Simulation summary

gas-phase reaction ReH(CO)5 → Re(CO)5 + H; a collision-limit estimate on ωB97M(2)//PBE0-D3(BJ) (remark: not checked against measurements); log10 of an upper bound on the high-pressure rate constant in s⁻¹ (200 °C) -18.4; log10 of an upper bound on the high-pressure rate constant in s⁻¹ (300 °C) -12.3; log10 of an upper bound on the high-pressure rate constant in s⁻¹ (400 °C) -8.0
the gas-phase reaction B(CF3)Cl2 → B(CF3)Cl + Cl; a collision-limit estimate on CCSD(T)//PBE0-D3(BJ) (remark: not checked against measurements); log10 of an upper bound on the high-pressure rate constant in s⁻¹ (200 °C) -38.3; log10 of an upper bound on the high-pressure rate constant in s⁻¹ (300 °C) -28.6; log10 of an upper bound on the high-pressure rate constant in s⁻¹ (400 °C) -21.8
gas-phase reaction Cu(dmae)2 → Cu(dmae) + dmae, dmae: 2-dimethylaminoethoxo; a collision-limit estimate on ωB97M(2)//PBE0-D3(BJ) (remark: not checked against measurements); log10 of an upper bound on the high-pressure rate constant in s⁻¹ (200 °C) -16.6; log10 of an upper bound on the high-pressure rate constant in s⁻¹ (300 °C) -10.0; log10 of an upper bound on the high-pressure rate constant in s⁻¹ (400 °C) -5.3
gas-phase reaction InH3(AsH3) → InH3 + AsH3; a collision-limit estimate on ωB97M-V//PBE0-D3(BJ) (remark: not checked against measurements); log10 of an upper bound on the high-pressure rate constant in s⁻¹ (200 °C) 12.4; log10 of an upper bound on the high-pressure rate constant in s⁻¹ (300 °C) 12.9
gas-phase reaction HfCp(OiPr)3 → HfCp(OiPr)2 + OiPr; a collision-limit estimate on ωB97M-V//PBE0-D3(BJ) (remark: not checked against measurements); log10 of an upper bound on the high-pressure rate constant in s⁻¹ (200 °C) -32.0; log10 of an upper bound on the high-pressure rate constant in s⁻¹ (300 °C) -22.8; log10 of an upper bound on the high-pressure rate constant in s⁻¹ (400 °C) -16.3
gas-phase reaction Hf(MeCp)(NH2)3 → Hf(MeCp)(NH2)2 + NH2; a collision-limit estimate on PBE0-D3(BJ) (remark: not checked against measurements); log10 of an upper bound on the high-pressure rate constant in s⁻¹ (200 °C) -26.3; log10 of an upper bound on the high-pressure rate constant in s⁻¹ (300 °C) -18.5; log10 of an upper bound on the high-pressure rate constant in s⁻¹ (400 °C) -13.0
gas-phase reaction InMe2(hfac) → InMe2 + hfac, hfac: hexafluoroacetylacetonato; a collision-limit estimate on r2SCAN-D4//PBE0-D3(BJ) (remark: not checked against measurements); log10 of an upper bound on the high-pressure rate constant in s⁻¹ (200 °C) -26.3; log10 of an upper bound on the high-pressure rate constant in s⁻¹ (300 °C) -18.1; log10 of an upper bound on the high-pressure rate constant in s⁻¹ (400 °C) -12.4
gas-phase reaction Sn(iPr)4 → Sn(iPr)3 + iPr; a collision-limit estimate on ωB97M(2)//PBE0-D3(BJ) (remark: not checked against measurements); log10 of an upper bound on the high-pressure rate constant in s⁻¹ (200 °C) -8.3; log10 of an upper bound on the high-pressure rate constant in s⁻¹ (300 °C) -3.2; log10 of an upper bound on the high-pressure rate constant in s⁻¹ (400 °C) 0.3
the gas-phase reaction [Cu(Me-amd)]2 → 2 Cu(Me-amd), Me-amd: N,N'-dimethylacetamidinato; a collision-limit estimate on PBE0-D3(BJ) (remark: not checked against measurements); log10 of an upper bound on the high-pressure rate constant in s⁻¹ (200 °C) -24.0; log10 of an upper bound on the high-pressure rate constant in s⁻¹ (300 °C) -16.1; log10 of an upper bound on the high-pressure rate constant in s⁻¹ (400 °C) -10.5
the gas-phase reaction [GaMe2(OEt)]2 → 2 GaMe2(OEt); a collision-limit estimate on CCSD(T)//PBE0-D3(BJ) (remark: not checked against measurements); log10 of an upper bound on the high-pressure rate constant in s⁻¹ (200 °C) -1.1; log10 of an upper bound on the high-pressure rate constant in s⁻¹ (300 °C) 2.6; log10 of an upper bound on the high-pressure rate constant in s⁻¹ (400 °C) 5.2
gas-phase reaction ZrCp2Br2 → ZrCp2Br + Br; a collision-limit estimate on ωB97M-V//PBE0-D3(BJ) (remark: not checked against measurements); log10 of an upper bound on the high-pressure rate constant in s⁻¹ (200 °C) -21.3; log10 of an upper bound on the high-pressure rate constant in s⁻¹ (300 °C) -14.6; log10 of an upper bound on the high-pressure rate constant in s⁻¹ (400 °C) -9.9
gas-phase reaction Pt(nacnac)2 → Pt(nacnac) + nacnac, nacnac: N,N'-dimethyl-2,4-pentanediiminato; a collision-limit estimate on ωB97M(2)//PBE0-D3(BJ) (remark: not checked against measurements); log10 of an upper bound on the high-pressure rate constant in s⁻¹ (200 °C) -24.2; log10 of an upper bound on the high-pressure rate constant in s⁻¹ (300 °C) -15.9; log10 of an upper bound on the high-pressure rate constant in s⁻¹ (400 °C) -10.0
gas-phase reaction Ir(hfac)(CO)2 → Ir(CO)2 + hfac, hfac: hexafluoroacetylacetonato; a collision-limit estimate on ωB97M(2)//PBE0-D3(BJ) (remark: not checked against measurements; spin-orbit coupling is treated only roughly); log10 of an upper bound on the high-pressure rate constant in s⁻¹ (200 °C) -31.3; log10 of an upper bound on the high-pressure rate constant in s⁻¹ (300 °C) -22.2; log10 of an upper bound on the high-pressure rate constant in s⁻¹ (400 °C) -15.8
gas-phase reaction Ru(dmp)2 → Ru(dmp) + dmp, dmp: 3-dimethylaminopropyl; a collision-limit estimate on r2SCAN-D4//PBE0-D3(BJ) (remark: not checked against measurements; a ground state's spin is unsure); log10 of an upper bound on the high-pressure rate constant in s⁻¹ (200 °C) -18.6; log10 of an upper bound on the high-pressure rate constant in s⁻¹ (300 °C) -11.4; log10 of an upper bound on the high-pressure rate constant in s⁻¹ (400 °C) -6.3
gas-phase reaction BeCl2 → BeCl + Cl; a collision-limit estimate on CCSD(T)//PBE0-D3(BJ) (remark: not checked against measurements); log10 of an upper bound on the high-pressure rate constant in s⁻¹ (200 °C) -42.4; log10 of an upper bound on the high-pressure rate constant in s⁻¹ (300 °C) -32.1; log10 of an upper bound on the high-pressure rate constant in s⁻¹ (400 °C) -24.9
gas-phase reaction SiBr(NMe2)3 → SiBr(NMe2)2 + NMe2; a collision-limit estimate on PBE0-D3(BJ) (remark: not checked against measurements); log10 of an upper bound on the high-pressure rate constant in s⁻¹ (200 °C) -22.2; log10 of an upper bound on the high-pressure rate constant in s⁻¹ (300 °C) -14.8; log10 of an upper bound on the high-pressure rate constant in s⁻¹ (400 °C) -9.7
gas-phase reaction ZrCl3(NHEt) → ZrCl3 + NHEt; a collision-limit estimate on r2SCAN-D4//PBE0-D3(BJ) (remark: not checked against measurements); log10 of an upper bound on the high-pressure rate constant in s⁻¹ (200 °C) -23.3; log10 of an upper bound on the high-pressure rate constant in s⁻¹ (300 °C) -15.9; log10 of an upper bound on the high-pressure rate constant in s⁻¹ (400 °C) -10.8
gas-phase reaction SnCl4(OH2) → SnCl4 + H2O; a collision-limit estimate on CCSD(T)//PBE0-D3(BJ) (remark: not checked against measurements; at the collision or kT/h limit); log10 of an upper bound on the high-pressure rate constant in s⁻¹ (200 °C) 13.0
gas-phase reaction Rh(EtCp)(C2H4)2 → Rh(EtCp)(C2H4) + C2H4; a collision-limit estimate on r2SCAN-D4//PBE0-D3(BJ) (remark: not checked against measurements); log10 of an upper bound on the high-pressure rate constant in s⁻¹ (200 °C) -0.7; log10 of an upper bound on the high-pressure rate constant in s⁻¹ (300 °C) 2.7; log10 of an upper bound on the high-pressure rate constant in s⁻¹ (400 °C) 5.0
gas-phase reaction SiF3(NHEt) → SiF3 + NHEt; a collision-limit estimate on ωB97M-V//PBE0-D3(BJ) (remark: not checked against measurements); log10 of an upper bound on the high-pressure rate constant in s⁻¹ (200 °C) -33.3; log10 of an upper bound on the high-pressure rate constant in s⁻¹ (300 °C) -24.2; log10 of an upper bound on the high-pressure rate constant in s⁻¹ (400 °C) -17.7
gas-phase reaction Sc(nPr)3 → Sc(nPr)2 + nPr; a collision-limit estimate on CCSD(T)//PBE0-D3(BJ) (remark: not checked against measurements); log10 of an upper bound on the high-pressure rate constant in s⁻¹ (200 °C) -13.3; log10 of an upper bound on the high-pressure rate constant in s⁻¹ (300 °C) -7.4; log10 of an upper bound on the high-pressure rate constant in s⁻¹ (400 °C) -3.3
gas-phase reaction Hf(SH)4 → Hf(SH)3 + SH; a collision-limit estimate on r2SCAN-D4//PBE0-D3(BJ) (remark: not checked against measurements); log10 of an upper bound on the high-pressure rate constant in s⁻¹ (200 °C) -24.9; log10 of an upper bound on the high-pressure rate constant in s⁻¹ (300 °C) -17.3; log10 of an upper bound on the high-pressure rate constant in s⁻¹ (400 °C) -12.0
gas-phase reaction Rh(Me-amd)(CO)2 → Rh(Me-amd)(CO) + CO, Me-amd: N,N'-dimethylacetamidinato; a collision-limit estimate on r2SCAN-D4//PBE0-D3(BJ) (remark: not checked against measurements); log10 of an upper bound on the high-pressure rate constant in s⁻¹ (200 °C) -8.7; log10 of an upper bound on the high-pressure rate constant in s⁻¹ (300 °C) -4.0; log10 of an upper bound on the high-pressure rate constant in s⁻¹ (400 °C) -0.7
gas-phase reaction As(OH)2 → As(OH) + OH; a collision-limit estimate on ωB97M-V//PBE0-D3(BJ) (remark: not checked against measurements); log10 of an upper bound on the high-pressure rate constant in s⁻¹ (200 °C) -21.4; log10 of an upper bound on the high-pressure rate constant in s⁻¹ (300 °C) -14.8; log10 of an upper bound on the high-pressure rate constant in s⁻¹ (400 °C) -10.1
gas-phase reaction SiMe2(OMe)2 → SiMe2(OMe) + OMe; a collision-limit estimate on ωB97M-V//PBE0-D3(BJ) (remark: not checked against measurements); log10 of an upper bound on the high-pressure rate constant in s⁻¹ (200 °C) -36.3; log10 of an upper bound on the high-pressure rate constant in s⁻¹ (300 °C) -26.6; log10 of an upper bound on the high-pressure rate constant in s⁻¹ (400 °C) -19.7
gas-phase reaction [IrCl(CO)2]2 → 2 IrCl(CO)2; a collision-limit estimate on ωB97M-V//PBE0-D3(BJ) (remark: not checked against measurements); log10 of an upper bound on the high-pressure rate constant in s⁻¹ (200 °C) -6.2; log10 of an upper bound on the high-pressure rate constant in s⁻¹ (300 °C) -1.6; log10 of an upper bound on the high-pressure rate constant in s⁻¹ (400 °C) 1.6
gas-phase reaction InCl3(NH3) → InCl3 + NH3; a collision-limit estimate on ωB97M-V//PBE0-D3(BJ) (remark: not checked against measurements); log10 of an upper bound on the high-pressure rate constant in s⁻¹ (200 °C) 3.7; log10 of an upper bound on the high-pressure rate constant in s⁻¹ (300 °C) 6.0; log10 of an upper bound on the high-pressure rate constant in s⁻¹ (400 °C) 7.6
gas-phase reaction GaMe2(OiPr) → GaMe2 + OiPr; a collision-limit estimate on CCSD(T)//PBE0-D3(BJ) (remark: not checked against measurements); log10 of an upper bound on the high-pressure rate constant in s⁻¹ (200 °C) -26.9; log10 of an upper bound on the high-pressure rate constant in s⁻¹ (300 °C) -18.8; log10 of an upper bound on the high-pressure rate constant in s⁻¹ (400 °C) -13.2
gas-phase reaction Ga(iPr-fmd) → Ga + iPr-fmd, iPr-fmd: N,N'-diisopropylformamidinato; a collision-limit estimate on PBE0-D3(BJ) (remark: not checked against measurements); log10 of an upper bound on the high-pressure rate constant in s⁻¹ (200 °C) -21.0; log10 of an upper bound on the high-pressure rate constant in s⁻¹ (300 °C) -14.3; log10 of an upper bound on the high-pressure rate constant in s⁻¹ (400 °C) -9.6
the gas-phase reaction ZnHMe → ZnH + Me; a collision-limit estimate on CCSD(T)//PBE0-D3(BJ) (remark: not checked against measurements); log10 of an upper bound on the high-pressure rate constant in s⁻¹ (200 °C) -17.9; log10 of an upper bound on the high-pressure rate constant in s⁻¹ (300 °C) -11.7; log10 of an upper bound on the high-pressure rate constant in s⁻¹ (400 °C) -7.4
gas-phase reaction PtCl2(PMe3)2 → PtCl(PMe3)2 + Cl; a collision-limit estimate on PBE0-D3(BJ) (remark: not checked against measurements); log10 of an upper bound on the high-pressure rate constant in s⁻¹ (200 °C) -24.8; log10 of an upper bound on the high-pressure rate constant in s⁻¹ (300 °C) -17.4; log10 of an upper bound on the high-pressure rate constant in s⁻¹ (400 °C) -12.2
gas-phase reaction Mn(acac)2 → Mn(acac) + acac, acac: acetylacetonato; a collision-limit estimate on PBE0-D3(BJ) (remark: not checked against measurements); log10 of an upper bound on the high-pressure rate constant in s⁻¹ (200 °C) -27.1; log10 of an upper bound on the high-pressure rate constant in s⁻¹ (300 °C) -18.7; log10 of an upper bound on the high-pressure rate constant in s⁻¹ (400 °C) -12.9